First-principles data

| Crystal | Symmetry | System | Theory | Result |
|---|---|---|---|---|
| Ti₄In₂BO | P-3m1, #164 | - | DFT-PBE | density of states at the Fermi level 0.567 states/eV per atom |
| Si₂GeC | P6₃mc, #186 | - | r²SCAN+SOC | density of states at the Fermi level 0.174 states/eV per atom |
| Heusler MgNi₂In | Fm-3m, #225 | biaxially strained by +1.5% in the (001) plane, cell otherwise fixed | DFT-r2SCAN | density of states at the Fermi level 0.611 states/eV per atom; mean Fermi velocity 5.829 10⁵ m/s |
| Pd₂HgAg | C2/m, #12 | biaxially strained by +2% in the (010) plane, cell otherwise fixed | DFT-PBEsol | density of states at the Fermi level 0.460 states/eV per atom; energy relative to the unstrained cell 13.39 meV/atom; mean in-plane stress, positive in tension 6.093 GPa |